First-principles data

| compound | symmetry | system | functional | result |
|---|---|---|---|---|
| Rb10K9InN60 | P1 | - | r²SCAN+rVV10 | E_ST (hole) 1.25 eV; self-trapped hole (STH) level above E_v 2.60 eV |
| Cr3Te4 | P-3m1 | - | r²SCAN+rVV10 | E_exf 24.2 meV/Å^2; exfoliation energy excluding the vdW contribution 6.7 meV/Å^2 |
| NaAlZrO4 | Pnma | - | HSE06 hybrid DFT | calculated E_gap 5.9 eV |
| Sb8Te | C2/m | - | r²SCAN+rVV10 | magnetization M 0.0 μ_B/atom |
| SnCd3(331) | Pm-3m | - | r2SCAN meta-GGA | E_surf 0.4 J m-2 |
| Sn5Au8PtMg9Ge4(100) | I-4m2 | - | RPBE | RPBE adsorption energy of H 0.02 eV; RPBE adsorption energy of S -0.93 eV; difference in energy of adsorption (H minus S) at the GGA-RPBE level 0.95 eV |
| Ba6Mo5O24As(001) | P-1 | on: anion | r2SCAN meta-GGA | energy of adsorption E_ad of H bound to an anion -2.69 eV |
| Sr2MnMoO6 | P21/c | - | r²SCAN+U | ΔH_f -2.7 eV atom⁻¹ |